First-principles data

compound; space group; method; maximum local magnetic moment [μB]; μ0M [T]; E(lowest non-FM order) − E(FM) [meV per magnetic atom]
FeNa2O4; Cmcm; r2SCAN+U; 1.40; 0.00; -3